As substituting for Si in Li4Pt3Si [R32] (1 in 4) was studied in DFT (r2SCAN), where its density of states within about 0.4 eV of the Fermi energy equals 0.245 states/eV per atom.
Within PET-OMat-S+D3(BJ) (machine-learned potential), the (11-20) Cu2Se2Sr surface [P-3m1] (10.3 Å thick) is found to have a specific surface energy of 0.7 J/m².
A neutral vacant Pd site (VPd) (10-fold site) in BiMnPd5 [P4/mmm] (28 atoms per supercell) was studied in DFT (PBEsol), where its density of states within about 0.4 eV of the Fermi energy equals 0.491 states/eV per atom, its spin polarization near EF equals 20.50 %, its total magnetic moment per cell equals 17.78 Bohr magnetons and its maximum spin magnetic moment on a single atom equals 3.986 Bohr magnetons.
the (100) CuFeSb surface [P4/nmm] (7.7 Å thick) was studied in DFT (r2SCAN), where its density of states within about 0.2 eV of the Fermi energy equals 0.528 states/eV per atom, its spin polarization near EF equals -23.43 % and its maximum spin magnetic moment on a single atom equals 3.025 Bohr magnetons.
Within hybrid DFT (HSE06), the (110) CuIrMg3 surface [Cmcm] (8.6 Å thick) (remark: doubtful) is found to have a density of states within about 0.2 eV of the Fermi energy of 0.309 states/eV per atom.
Ag3Pd3Pt2 [Amm2] was studied in DFT (PBEsol), where its average volume per atom equals 15 Å³ per atom.
An In dopant on a Mg site (InMg) (site 1 of 2) in Mg2MnO6Pb [R3] (1/8 substitution) was studied in DFT (r2SCAN) (remark: doubtful: the moment doesn't fit the electron count, so bands are partly filled on this k-mesh), where its total magnetic moment per cell equals 12.33 Bohr magnetons and its maximum spin magnetic moment on a single atom equals 2.765 Bohr magnetons.
A Pd dopant on a Rh site (PdRh) in CrPtRh2 [P4/mmm] (1/16 substitution) was studied in DFT (PBEsol), where its density of states within about 0.4 eV of the Fermi energy equals 1.029 states/eV per atom, its spin polarization near EF equals 42.80 %, its total magnetic moment per cell equals 13.47 Bohr magnetons and its maximum spin magnetic moment on a single atom equals 2.146 Bohr magnetons.
Within r2SCAN+D3(BJ)-ATM, the (001) NbO4V surface [I4_1/a] (12.6 Å thick) is found to have an EA of 4.7 eV.
A neutral vacant Au site (VAu) in Ag4AuGa [Amm2] (36-atom host supercell, chemical potentials taken from the elemental phases) was studied in vdW-DF2 (remark: doubtful: it includes the strain energy of another functional's geometry), where its E_f equals -0.3 eV.
An Ag dopant on a Mg site (AgMg) in MgO6SSr2 [Fm-3m] (1/4 substitution) was studied in rSCAN (remark: doubtful), where its total magnetic moment per cell equals 0.190 Bohr magnetons and its maximum spin magnetic moment on a single atom equals 0.016 Bohr magnetons.
Co2RhSc3 [P4/mmm] was studied in hybrid DFT (HSE06), where its spin polarization near EF equals 10.10 % and its maximum spin magnetic moment on a single atom equals 1.418 Bohr magnetons.